DFT results

r2SCAN predicts that the (001) surface of CaTi3Bi4 [Fmmm] has a surface energy of 0.28 J/m².
r²SCAN+rVV10 predicts that the (032) surface of Ag₂CdGeS₄ [Pc, no. 7] (remark: perhaps lowered by a distortion) has a surface energy of 0.47 J/m².
r2SCAN predicts that A15 Nb₃Au has a ΔE_f of -0.13 eV per atom.
an optimally tuned hybrid (PBE-based, with a spin-orbit correction) predicts that Cu₂CdSiS₄ [Pmn2₁, no. 31] has a theoretical direct–fundamental bandgap difference (optimally tuned hybrid functional) of 0.00 eV.
r2SCAN gives YRh4Ga3 [R-3m] a crystal elongation from the Wulff construction of 1, a flatness of the Wulff construction of 1.029, a percentage area of the main crystallographic form in the equilibrium habit of 39 %, an average surface energy of the equilibrium crystal shape of 1.51 J/m², a formation energy of a 5 nm nanoparticle of -0.614 eV per atom and a Wadell sphericity of the Wulff polyhedron of 0.95.
r²SCAN+U predicts that betaII-Li₂CoSiO₄ has a maximum magnetic moment on an individual atom of 2.51 Bohr magnetons, a saturation magnetic polarisation J_s of 0.00 T and an E(lowest non-FM order) − E(FM) of -5 meV per magnetic atom.
r2SCAN predicts that Sm₃ErO₆ [R3̄, no. 148] has a bulk elastic modulus of 146 GPa.
r2SCAN gives Fe3NiP2 [Amm2] a modulus of rigidity of 95 GPa and an elastic modulus of 242 GPa.